Q: What does r2SCAN on HSE06 geometries give for a Co dopant on a Zr site (Co(Zr)) in m-ZrO₂ (charge -1, spin 2, about C1 symmetry, nucleus: Zr with 7 O at 2.05 to 2.29 Å, 3.82 Å from the atom with the most spin) (remark: hardly checked against measurements for such a metal; the isotropic part lacks core polarization; in a test radical the isotropic part was over 25% off the all-electron value)?
A: The axial ⁹¹Zr hyperfine coupling b (A∥ = a + 2b) is -0.74 MHz.

Task: estimate the DD-PBE0 on HSE06 geometries result for the vacancy-La pair (V(O)–La(Hf)) in ordered Hf₀.₅Zr₀.₅O₂ (space group Pc, #7) (polar orthorhombic phase, Hf and Zr in alternate (001) planes, charge +2, spin 1/2, on the O site with 2 Hf and 1 Zr at a mean 2.11 Å, about C1 symmetry, nucleus: Zr with 7 O at 2.05 to 2.23 Å, 3.16 Å from the atom with the most spin) (remark: the defect's images may have set the spin's place; the isotropic part lacks core polarization).
Answer: axial ⁹¹Zr hyperfine coupling b (A∥ = a + 2b) -0.33 MHz

Task: estimate the PBEsol on HSE06 geometries result for the Zr-C pair (Zr(Hf)–C(O)) in baddeleyite-type HfO₂ (charge -1, spin 1/2, on the O site with 4 Hf at a mean 2.20 Å, about C1 symmetry, nucleus: Zr with 6 O at 2.06 to 2.30 Å and 1 C at 2.18 Å, part of the defect, 2.18 Å from the atom with the most spin) (remark: this charge is never the stable one; the isotropic part lacks core polarization).
Answer: axial ⁹¹Zr hyperfine coupling b (A∥ = a + 2b) -8.19 MHz